Nb (niobium) (space group Im-3m), pair of substitutional titanium (replacing niobium) and interstitial oxygen atoms, supercell, N_sites = 108
functional: PBEsol on rescaled r2SCAN geometries
remark: not checked against measurements; only an order of magnitude, with no vibrational entropy
log10 of the equilibrium association constant K = [XY]/([X][Y]) in dilute solution at 100 °C (pair and free-solute concentrations per host atom): 7.6
log10 of the equilibrium association constant K = [XY]/([X][Y]) in dilute solution at 400 °C (pair and free-solute concentrations per host atom): 4.4

Ru (ruthenium) (space group P6_3/mmc), pair of substitutional titanium (replacing ruthenium) and interstitial oxygen atoms, supercell, N_sites = 96
functional: r2SCAN meta-GGA
remark: not checked against measurements; only an order of magnitude, with no vibrational entropy
log10 of the equilibrium association constant K = [XY]/([X][Y]) in dilute solution at 100 °C (pair and free-solute concentrations per host atom): 14.6
log10 of the equilibrium association constant K = [XY]/([X][Y]) in dilute solution at 400 °C (pair and free-solute concentrations per host atom): 8.4

Cu (copper) (space group Fm-3m), pair of substitutional vanadium (replacing copper) and interstitial carbon atoms, supercell, N_sites = 108
functional: r2SCAN meta-GGA
remark: not checked against measurements; only an order of magnitude, with no vibrational entropy
log10 of the equilibrium association constant K = [XY]/([X][Y]) in dilute solution at 100 °C (pair and free-solute concentrations per host atom): 14.2
log10 of the equilibrium association constant K = [XY]/([X][Y]) in dilute solution at 400 °C (pair and free-solute concentrations per host atom): 8.2